Simulation summary

The (110) surface of NaH3ZnO3 [P42bc] (7.6 Å film) was studied in PBEsol+D3(BJ), where its ionization potential equals 6.18 eV.
Within HSE06 hybrid DFT, the (100) surface of Li2AgAsS4 [I-42m] (8.3 Å film) is found to have an ionization potential of 6.48 eV.
the Cd5S4Se (11-20) surface [R-3m] (3.8 Å film) was studied in GGA-PBEsol, where its ionization potential equals 5.34 eV.
Within HSE06 hybrid DFT, a (001) slab of ruthenium indium oxide (RuInO4) [P2/c] (10.4 Å film) (remark: not the ground state) is found to have an ionization potential of 6.73 eV.